Computed values

crystal & symmetry & system & theory & remark & result & experimental value \\
\hline
Mn$_3$BeSi$_4$ & P4/mmm, No. 123 & - & linear response in PBEsol & - & electron-phonon mass enhancement parameter λ 0.34 & - \\
α-LiAlO2 & R-3m & - & r²SCAN & - & volumetric mass density 3.42 g/cm^3; formation energy with respect to competing phases -82 meV atom⁻¹; crystal binding energy relative to isolated atoms 5.68 eV atom⁻¹ & density 3.41 g/cm³ (α) \\
yttrium mononitride & P6$_3$/mmc, No. 194 & temperature: 300 & Boltzmann equation in PET-MAD, on a structure that the potential relaxed and DFT didn't & - & off-diagonal share of the lattice thermal conductivity at 300 K in an MLIP-based BTE calculation 0.20 %; fraction of the scattering of heat-carrying phonons arising from four-phonon (4ph) processes at 300 K in a Boltzmann transport calculation with a machine learning interatomic potential (MLIP) 4.3 %; phonon MFP at 50% of cumulative κ$_L$ at 300 K from the Boltzmann transport equation with an MLIP 176.2 nm; lattice contribution to the a-axis thermal conductivity at 300 K (MLFF + BTE) 40.46 W/(m·K); lattice thermal conductivity along the b axis at 300 K from the Boltzmann transport equation with a machine-learning potential 40.46 W/(m·K); κ$_L$,c(300 K) from MLIP + phonon BTE 80.36 W/(m·K) & - \\
LaSmTa$_2$O$_8$ & C2, No. 5 & - & r²SCAN & - & volumetric mass density 8.08 g/cm^3; formation energy with respect to competing phases 9 meV atom⁻¹ & - \\
Ca$_2$Y & P-3m1, No. 164 & - & r²SCAN & - & E$_f$ 0.09 eV atom⁻¹ & - \\
Ba$_2$Re$_2$O$_9$ & P2$_1$2$_1$2$_1$, No. 19 & - & PBEsol & - & calculated bandgap energy 2.33 eV & - \\
CdI2-type hafnium disulphide & - & - & r²SCAN+rVV10 & - & incompressibility 39 GPa & bulk modulus 31.9 GPa \\
Sc$_3$InO$_2$ & Pmmn, No. 59 & - & r²SCAN, for the best-conducting or the mean polarisation & above a zero of ε1 at 0.87 eV that is too damped to count & first plasmon energy E$_p$ (best-conducting or mean polarisation) 9.26 eV & - \\
Be2GeO4 & R-3 & - & r²SCAN, Reuss's bound at 300 K & - & r2SCAN-calculated K$_{Reuss}$ at 300 K 168.6 GPa & - \\
NdB$_2$C & Pbam, No. 55 & - & r²SCAN & - & volumetric mass density 6.26 g/cm^3; formation energy with respect to competing phases 49 meV atom⁻¹; D(E$_F$) 0.21 per eV per atom & - \\
SmInS3 & Pnma & - & HSE06+D3 & 4f moments left out & magnetization M 0.00 μB/atom & - \\
ZnGaNOF$_6$ & Pnma, No. 62 & - & r²SCAN+rVV10 & - & magnetization M 0.00 μB/atom & - \\